DFT results

Formula	System	Method	Remark	E(-1/-2) − E_v, 1L-WS2 [eV]
interstitial oxygen close to the interface of a-HfO2 on 1L WS2	0.1 Å into the monolayer WS2 from interface 1, bonded to 1 S at charge 0, bonded to 1 H + 1 Hf at charge -2	HISS	one site in one model; a metastable level in HSE06; the defect moves or rebonds away from this site; its depth differs with its charge; the same calculation in HSE06 missed its lab check	0.17